crystal & case & functional & remark & transition level above valence band of 4H-SiC (+1/-1) [eV] \\
\hline
interstitial hydrogen close to the interface of SiO2 with the (1-100) face of 4H-SiC & 2.0 Å into the 4H-SiC from interface 1, bonded to 1 C + 1 Si at charge +1, bonded to 1 C at charge -1 & HISS & one site in one model; the same calculation in HSE06 missed its lab check & 2.08 \\